DFT results

formula & space group & system & theory & remark & result \\
\hline
GaSnTe2 & P4/mmm & neutral Sn vacancy, 32-atom cell, from the pure elements & revTPSS & doubtful: it includes the strain energy of another functional's geometry & defect formation enthalpy ΔH_f 0.67 eV \\
Ir2 Si2 Zn1(0001) surface & P-3m1, no. 164 & 16.5 Å thick & GGA-PBEsol & - & electronic DOS in a window of about ±0.2 eV centered on the Fermi energy 0.354 states/eV per atom \\
PbSnSe2 & R-3m & (11-20) surface, 4.3 Å film & HSE06 hybrid DFT & - & EA 3.20 eV \\
Hf5 N6 Nb1(100) surface & C2/m, no. 12 & 14.2 Å thick & GGA-PBEsol & - & electronic DOS in a window of about ±0.2 eV centered on the Fermi energy 0.476 states/eV per atom \\